[vdW-DF-C09] LiCrBr4 (P2/m): lowest zone-centre optic mode frequency (negative when imaginary) = 91.85 cm-1
[rev-vdW-DF2] Pt2AgZn2 (P4/mbm), (101) surface, 10.5 Å film: density of electronic states g(E) within roughly 0.2 eV on either side of the Fermi level = 0.347 states/eV per atom
[HSE06 hybrid DFT] IrCuZnGa (I-4m2, #119), (100) face, 9.5 Å thick: theoretical band gap E_g = 0.00 eV
[PBEsol+DMFT] LaPtRhGe2 (P4/nmm, #129), (100) face, 4.3 Å thick: largest paramagnetic-state d-shell local moment at long times = 0.026 Bohr magnetons, maximum instantaneous local moment of a d shell = 1.173 Bohr magnetons, ratio of the quasiparticle effective mass to the band mass = 1.022
[DFT (PBEsol)] tetragonal AgInS2, mercury atom occupying an indium lattice site (HgIn), 1 out of 10: substitution energy E_sub = 1.66 eV
[DFT (PBEsol)] Ti3Nb2C4 (C2/m, #12), (001) face, 13.1 Å thick: density of electronic states g(E) within roughly 0.2 eV on either side of the Fermi level = 0.531 states/eV per atom
[HSE06 hybrid DFT] LiCo6Ge6 (P6/mmm), (10-11) surface, 7.5 Å film: density of electronic states g(E) within roughly 0.2 eV on either side of the Fermi level = 0.359 states/eV per atom
[DFT (PBEsol)] PtNi2CuAl4 (P4mm): density of electronic states g(E) within roughly 0.4 eV on either side of the Fermi level = 0.346 states/eV per atom
[r2SCAN meta-GGA] CaV2O6 (C2/m), Ge substituting for O (site 3 of 3), 1 in 18 (remark: doubtful: differences from other cells or methods may come from unequal k-meshes, smearings or other settings): maximum atom-resolved spin moment = 0.773 Bohr magnetons
[r2SCAN+D3(BJ)] TiSnS3Se (Pm, #6), 2D form, 1-layer slab: formation energy from the elements = -0.92 eV atom⁻¹
[r2SCAN meta-GGA] Fe5MnCoNi5 (Cm): cell volume per atom = 11.4 Å³ per atom
[r2SCAN meta-GGA] BaZrO3 (I4/mcm, #140), bismuth atom occupying a zirconium lattice site (BiZr), 1 out of 8: a-axis lattice constant = 5.964 Å, unit cell dimension c = 8.477 Å, doped-site bond distance d_avg, averaged over the 6 nearest neighbours = 2.200 Å, change in average atomic volume = 1.390 %
[HSE03+SOC] YBi3O4Se2 (Amm2, #38): directionally averaged hole effective mass (harmonic mean) = 0.470 mₑ, enthalpy of mixing ΔH_mix from the I4/mmm end members Bi2O2Se and Y2O2Se = 1.225 meV atom⁻¹
[PET-OMat-S (machine-learned potential)] Y4Co3Ga (Pmm2, #25): cell volume per atom = 21.1 Å³ per atom
[HSE06 hybrid DFT] tetragonal perovskite SrHfO3, zirconium atom occupying a hafnium lattice site (ZrHf), 1 out of 8 (remark: doubtful: it includes the strain energy of another functional's geometry): substitution energy E_sub = 0.21 eV
[HSE06 hybrid DFT] ScFe4Ga (F-43m), Mn substituting for Fe, 1 in 16 (remark: doubtful: it includes the strain energy of another functional's geometry): substitution energy E_sub = 0.63 eV
[DFT (PBEsol)] ScCo4Al8 (I4/mmm, #139), neutral aluminum-on-cobalt antisite defect (AlCo), 26-atom supercell, referenced to the pure elements (remark: doubtful: it relaxed to a cell whose proportions differ from the given one's by over 8%): E_f = 1.07 eV
[vdW-DF-cx] Ti3Rh2In3 (P-62m, #189), hafnium atom occupying a titanium lattice site (HfTi), 1 out of 9: density of electronic states g(E) within roughly 0.4 eV on either side of the Fermi level = 0.656 states/eV per atom
[DFT (PBEsol)] Ba2AuP (Fm-3m, #225), (110) face, 11.0 Å thick: theoretical smallest valence-to-conduction band gap at the same k-point = 0.645 eV
[r2SCAN meta-GGA] Rh4CoNi5 (C2/m, #12), (100) face, 19.1 Å thick: work function φ = 4.49 eV
[r2SCAN meta-GGA] Mg4Hf4CuAg3Zn4 (P-43m): theoretical band gap E_g = 0.00 eV
[r2SCAN+D3(BJ)] Ti8ZnSb2 (C2/m), (001) surface, 19.1 Å film: work function φ = 3.73 eV
[DFT (PBEsol)] Mn2Co4Ga2C, (101) film, about 8 Å thick (on the ordered crystal's own axes): density of electronic states g(E) within roughly 0.2 eV on either side of the Fermi level = 0.905 states/eV per atom, spin polarisation in the vicinity of the Fermi level = -13.94 %, maximum atom-resolved spin moment = 2.756 Bohr magnetons
[HSE06 hybrid DFT] PbAt2 (P63mc), sheet, 2 layers: theoretical smallest valence-to-conduction band gap at the same k-point = 2.515 eV, directionally averaged hole effective mass (harmonic mean) = 1.184 mₑ